Calculated properties

At the rev-vdW-DF2 level, the reaction CH2C(O)N* → CH2* + NCO* on Cu(111) shows a C···C distance in the TS, breaking bond of 2.06 angstrom, a ν_imag of the transition state (magnitude, slab frozen) of 471 cm⁻¹, a net adsorbate charge at the transition state from Bader analysis of -1.12 e and a ZPVE correction to the forward barrier height of -0.11 eV.
At the rev-vdW-DF2 with HSE06 band edges level, gold substituting for aluminum in 2H-AlN (μ_i = μ_i(pure element) for every species) (remark: not checked against measurements) shows a defect formation energy at mid-gap of 7.73 eV and an equilibrium charge state for a mid-gap Fermi level of -1 e.
At the HSE06 (relaxed in HSE06) level, fluorine incorporated in place of oxygen in an amorphous oxide of In, Ga and Zn in the atomic ratio 1:1:2 (O position, pre-defect bond distances (Å): 1.90 (Ga), 2.08 (Zn), 2.09 (In), 2.25 (Zn), E_C − E_F = 0, ref. ½F2 and ½O2) (remark: a learned potential made the glass; not checked against measurements; one site in one model; includes a lasting rearrangement of the glass) shows a formation energy in charge state +1 of -0.47 eV.
At the scalar-relativistic MP2 level, an isolated system of one neutral strontium atom and one neutral rhodium atom (lowest electronic state found, head-on collision, vs. center-of-mass energy) (remark: not checked against measurements; far from CCSD(T), as second order isn't enough) shows a minimum internuclear distance at a collision energy of 10 eV of 1.533 angstrom.